DFT results

r2SCAN+rVV10 gives the ScCsCl3(21-30) surface (space group P63/mmc) (half a plane of Cl termination above Cl (out of CsCl), Cs (out of CsCl), half a plane of Cl and 2 Sc) an isotropic part of the surface stress tensor (positive for tension) of -0.1 N/m.

DFT-HSE06 gives an indium–sulfur defect pair (In(Ga)–S(O)) in β-gallium sesquioxide a M_tot (q = +2) of 0 μ_B and a M_tot (q = 0) of 0 μ_B.

r2SCAN+U gives a random alloy of YTi0.75Fe0.25O3 (space group Pnma) a V/N of 12 A^3/atom.

DFT-r2SCAN predicts that the barium zinc niobium oxide(01-12) surface (space group P-3m1) (half a plane of O termination above BaNbO) has a specific surface energy of 0.9 J m-2.

r2SCAN with HSE06 band edges predicts that a bismuth vacancy (V(Bi)) in orthorhombic bismuth tungsten oxide (space group Pca21) (site 4a at 0.02 0.08 0) has a no. of unpaired e⁻ (charge +2) of 1, a no. of unpaired e⁻ (charge +1) of 2 and a no. of unpaired e⁻ (charge -3) of 0.00.

r2SCAN with HSE06 band edges gives O vacancy in Li4Ca(BO3)2 (space group Pnnm) (site 4g at 0.07 0.65 0) (remark: further charges may be stable) a charge-state transition level (2+/+) referenced to the VBM of 3.02 eV, a charge-state transition level (2+/+) under the CBM of 3.66 eV, a charge-state transition level (+/0) referenced to the VBM of 3.37 eV and a charge-state transition level (+/0) under the CBM of 3.31 eV.

DFT-r2SCAN predicts that Ir4ZnB3 (space group Pmmm) has a density of states at the Fermi level with spin-orbit coupling of 0.29 per eV per atom and a cohesion energy calculated with SO coupling of 5.98 eV/atom.

r2SCAN+rVV10 with HSE06 band edges predicts that substitutional phosphorus on the sulfur site (P(S)) in stannic sulfide (space group R-3m) (site 6c at 0 0 0.25) (remark: further charges may be stable) has a no-phonon line energy for hole trapping by the defect in charge state -1 of 1.20 eV, a reorganisation energy λ for hole capture by a centre of charge -1 of 0.38 eV, a ⟨ħω⟩ (h⁺ capture, initial q = -1) of 23 meV, a S (Huang–Rhys, lower bound) for h⁺ capture at q = -1 of 16.4, a classical NMP hole-capture barrier (initial charge state -1) of 0.45 eV and an emission peak energy for radiative hole capture in charge state -1 of 0.82 eV.

DFT-r2SCAN gives the Ni4ErB(10-11) surface (space group P6/mmm) (Ni termination above Ni and 2 Ni and, on the other side, Er termination above Ni) an avg. surface energy γ_s of 2.27 J m-2 and a mean direction-averaged surface stress (tensile positive) of 1.6 N/m.

r2SCAN with HSE06 band edges gives substitutional lithium on the zinc site (Li(Zn)) in Nb2ZrZnO8 (space group P2) (in the growth that favours it most) a formation energy with the Fermi level at midgap of 0.34 eV.

DFT-r2SCAN gives the ordered Hf0.5Zr0.5O2(100) surface (space group P4/nbm) (2 O termination above HfZr, from the bulk band edges) an ionisation energy of 8.2 eV.

DFT-r2SCAN gives the VNb3Se6(10-10) surface (space group P6322) (half a plane of Nb2Se4 termination above Nb2VSe4) a μ_loc (topmost V atoms) of 2.15 μ_B.